Simulation summary

Within ωB97M-V//ωB97X-D3(BJ), gaseous AlMe2(GeH3) (name: (germyl)dimethylaluminium) is found to have a cation relaxation energy (E$_{relaxed}$ − E$_{neutral}$ geometry) of -0.84 eV.
gaseous GeH3(NEt2) (name: (diethylamino)germane) was studied in ωB97M-V//ωB97X-D3(BJ), where its cation relaxation energy (E$_{relaxed}$ − E$_{neutral}$ geometry) equals -0.53 eV.